We ran PBEsol+SOC on orthorhombic W₃Fe (Cmmm, No. 65) and found that its electronic density of states near the Fermi level (within about 0.2 eV) is 0.647 states/eV per atom, its maximum local spin moment is 2.121 μ_B and its largest absolute orbital contribution to an atom's magnetic moment is 0.144 μ_B.

When orthorhombic AgCu₂AsO₄ (Pmn2₁, No. 31) is calculated with r2SCAN, the volume is 13 Å3/atom.

We ran SCAN+rVV10 on rhombohedral LaSeAt (R-3m, No. 166) and found that its volume is 39 Å3/atom.

When rhombohedral TlSrBr₃ (R3c, No. 161) is calculated with BEEF-vdW, the volume is 42 Å3/atom.